Computed values

We ran DFT-PBEsol on a neutral Hg antisite on the Te site (next to 3 Hg and 1 Zn) in trigonal ordered Hg<sub>0.5</sub>Zn<sub>0.5</sub>Te (P3m1) (36-atom supercell) and found that its calculated widest gap in the density of states around E<sub>F</sub> is 0.343 eV and its calculated gap between the highest occupied and lowest unoccupied levels is 0.343 eV.

When a neutral vacancy on the Se sublattice (next to 2 Bi and 1 Sb) in a sheet of BiSbSe<sub>2</sub>Te (20-atom supercell) is calculated with HSE06@PBE, the calculated widest gap in the density of states around E<sub>F</sub> is 0.660 eV and the calculated gap between the highest occupied and lowest unoccupied levels is 0.660 eV.

We ran PBE0 on Pb substituting for Al in AlBN2 (Pmc21) (1 in 8) and found that its calculated widest gap in the density of states around E<sub>F</sub> is 2.212 eV, its calculated gap between the highest occupied and lowest unoccupied levels is 1.785 eV, its total spin moment m<sub>s</sub> of the cell is 1 μ_B and its largest atomic spin magnetic moment is 0.194 μ_B.

When AgFeC2O6 (R-3) is calculated with r2SCAN0 (remark: not the ground state), the calculated widest gap in the density of states around E<sub>F</sub> is 3.664 eV, the calculated gap between the highest occupied and lowest unoccupied levels is 3.664 eV and the largest atomic spin magnetic moment is 4.202 μ_B.

When a nanosheet of PbO is calculated with DFT-r2SCAN, the calculated widest gap in the density of states around E<sub>F</sub> is 3.170 eV and the calculated gap between the highest occupied and lowest unoccupied levels is 3.170 eV.

When Rb on the K site (8-fold site) in tetragonal K<sub>3</sub>NbO<sub>8</sub> (I-42m) (substitution level 1/12) is calculated with DFT-r2SCAN, the calculated widest gap in the density of states around E<sub>F</sub> is 3.322 eV and the calculated gap between the highest occupied and lowest unoccupied levels is 3.322 eV.

We ran DFT-HSE06 on rhombohedral B<sub>2</sub>CS (R3m) and found that its calculated widest gap in the density of states around E<sub>F</sub> is 1.809 eV and its calculated gap between the highest occupied and lowest unoccupied levels is 1.809 eV.

We ran PBE0 on hexagonal ordered In<sub>0.5</sub>Ga<sub>0.5</sub>S (P-6m2) and found that its calculated widest gap in the density of states around E<sub>F</sub> is 2.641 eV and its calculated gap between the highest occupied and lowest unoccupied levels is 2.641 eV.